Simulation summary

AlFeNi4 in C2/m, no. 12, (100)-oriented surface, 3.8 Å film / r2SCAN meta-GGA / density of states within about 0.2 eV of the Fermi energy: 0.697 states/eV per atom / spin polarisation of the electronic states near the Fermi level: -52.95 % / maximum local spin moment: 2.998 μB
Ca2Cu3Zn in P63/mmc, no. 194, (10-10)-oriented surface, 13.8 Å film / r²SCAN+rVV10 / density of states within about 0.2 eV of the Fermi energy: 0.536 states/eV per atom
Ca4LaSe5, thin (001)-oriented layer, about 15 Å thick ({100} on the underlying cubic axes), with Mg for the outermost Ca / HSE06 hybrid DFT / density of states within about 0.2 eV of the Fermi energy: 0.160 states/eV per atom
FePPd in P4/nmm, no. 129 / DFT (PBEsol) / density of states within about 0.2 eV of the Fermi energy: 0.979 states/eV per atom / shear modulus (VRH average): 61.33 GPa / aggregate Young's modulus Y (VRH): 167.5 GPa / c11: 290.7 GPa / c12: 131.0 GPa / c13: 173.3 GPa
L10 PtV, (101)-oriented surface, 6.6 Å film / DFT-LDA / density of states within about 0.2 eV of the Fermi energy: 1.087 states/eV per atom
Ca3Ga4Si2 in C2/m / rMS-RPBEl / density of states within about 0.2 eV of the Fermi energy: 0.285 states/eV per atom
Al3Cu2HfNiSc2 in Amm2, no. 38, (010)-oriented surface, 6.0 Å film / mBEEF / density of states within about 0.2 eV of the Fermi energy: 0.920 states/eV per atom
Ni3O6Tl in C2/m, no. 12, (010)-oriented surface, 16.9 Å film / BEEF-vdW / density of states within about 0.2 eV of the Fermi energy: 0.312 states/eV per atom / spin polarisation of the electronic states near the Fermi level: 48.11 % / maximum local spin moment: 0.663 μB
AgPd2Sn4 in R-3m, no. 166, (10-11)-oriented surface, 7.5 Å film / r²SCAN+D3(BJ) / density of states within about 0.2 eV of the Fermi energy: 0.354 states/eV per atom
ScAu2Si in Cmcm / r²SCAN+SOC / density of states within about 0.2 eV of the Fermi energy: 0.363 states/eV per atom
FeMnSi in P-62m, no. 189, (10-10)-oriented surface, 16.4 Å film / DFT (PBEsol) / density of states within about 0.2 eV of the Fermi energy: 0.820 states/eV per atom / spin polarisation of the electronic states near the Fermi level: 10.47 % / maximum local spin moment: 3.151 μB
CaGa2Ni in Cmcm, no. 63, (110)-oriented surface, 3.7 Å film / r2SCAN meta-GGA (remark: doubtful) / density of states within about 0.2 eV of the Fermi energy: 0.543 states/eV per atom
MoPdTiZr in F-43m, no. 216 / DFT (PBEsol) / density of states within about 0.2 eV of the Fermi energy: 0.487 states/eV per atom / average electron speed at the Fermi level: 3.662 10⁵ m/s / shear modulus (VRH average): 69.77 GPa / aggregate Young's modulus Y (VRH): 184.7 GPa / c11: 278.8 GPa / c12: 122.5 GPa
AsFe3 in P63/mmc, no. 194, (10-10)-oriented surface, 4.3 Å film / optB86b-vdW / density of states within about 0.2 eV of the Fermi energy: 0.906 states/eV per atom / spin polarisation of the electronic states near the Fermi level: -22.72 % / maximum local spin moment: 2.497 μB
VSn2S6 in R-3, sheet, 2 layers / DFT-LDA / density of states within about 0.2 eV of the Fermi energy: 0.276 states/eV per atom
Mo2AlC in R3m / r2SCAN meta-GGA / density of states within about 0.2 eV of the Fermi energy: 0.513 states/eV per atom / average electron speed at the Fermi level: 4.536 10⁵ m/s
Al2Co3W in P4/mmm, no. 123 / DFT-LDA / density of states within about 0.2 eV of the Fermi energy: 0.465 states/eV per atom
AuRhSn2 in P-3m1, no. 164 / DFT (PBEsol) / density of states within about 0.2 eV of the Fermi energy: 0.432 states/eV per atom / average electron speed at the Fermi level: 8.304 10⁵ m/s / shear modulus (VRH average): 38.40 GPa / aggregate Young's modulus Y (VRH): 104.3 GPa / c11: 155.5 GPa / c12: 113.3 GPa
GeV in P213, no. 198, (001)-oriented surface, 4.8 Å film / WC / density of states within about 0.2 eV of the Fermi energy: 0.758 states/eV per atom
ZrCuSi in Pnma, (001) surface, 10.8 Å film / r2SCAN meta-GGA / density of states within about 0.2 eV of the Fermi energy: 0.605 states/eV per atom
Ni2W in P6/mmm, no. 191, (10-10)-oriented surface, 10.5 Å film / PBEsol+SOC / density of states within about 0.2 eV of the Fermi energy: 0.934 states/eV per atom
HfZr2C3 in P-3m1, (10-10) surface, 11.4 Å film / r2SCAN meta-GGA / density of states within about 0.2 eV of the Fermi energy: 0.405 states/eV per atom
Au2Ag7 in P-62m, (10-10) surface, 20.6 Å film / r2SCAN meta-GGA / density of states within about 0.2 eV of the Fermi energy: 0.246 states/eV per atom
Cr2MoN4Nb in P3m1, no. 156 / r2SCAN meta-GGA / density of states within about 0.2 eV of the Fermi energy: 0.487 states/eV per atom / shear modulus (VRH average): 223.3 GPa / aggregate Young's modulus Y (VRH): 552.2 GPa / c11: 604.4 GPa / c12: 195.7 GPa / c13: 192.9 GPa
Ca2CuNi in R3m, no. 160, (11-20)-oriented surface, 6.1 Å film / WC / density of states within about 0.2 eV of the Fermi energy: 0.699 states/eV per atom
Mo5Ta4Ti in P4/mmm, no. 123, (110)-oriented surface, 4.5 Å film / HISS (remark: doubtful) / density of states within about 0.2 eV of the Fermi energy: 0.939 states/eV per atom
Al5CoTaTi3 in P4mm, no. 99 / DFT (PBEsol) / density of states within about 0.2 eV of the Fermi energy: 0.714 states/eV per atom / shear modulus (VRH average): 84.66 GPa / aggregate Young's modulus Y (VRH): 211.2 GPa / c11: 264.8 GPa / c12: 62.88 GPa / c13: 98.53 GPa
Ca3Ga3GePd2 in P-62m, no. 189 / r2SCAN meta-GGA (remark: doubtful) / density of states within about 0.2 eV of the Fermi energy: 0.337 states/eV per atom
Au3Sb2 in Pbam, no. 55, (010)-oriented surface, 4.2 Å film / HSE06 hybrid DFT (remark: doubtful) / density of states within about 0.2 eV of the Fermi energy: 0.277 states/eV per atom
Au2NiSc3 in P-3m1, no. 164, (10-10)-oriented surface, 8.0 Å film / HSE06 hybrid DFT / density of states within about 0.2 eV of the Fermi energy: 0.491 states/eV per atom
IrNiSe4 in C2/m, sheet, 3 layers / r²SCAN+D3(BJ) / density of states within about 0.2 eV of the Fermi energy: 0.513 states/eV per atom
BCaCo2P in I4mm, no. 107, (100)-oriented surface, 7.2 Å film / v2-sregTM / density of states within about 0.2 eV of the Fermi energy: 0.523 states/eV per atom